Calculated properties

With r2SCAN, we obtain for hexagonal VTl₂CS (112̄0) (P6̄m2) (6.9 Å film) (remark: doubtful: it includes the strain energy of another functional's geometry) a surface energy of 0.31 J m-2.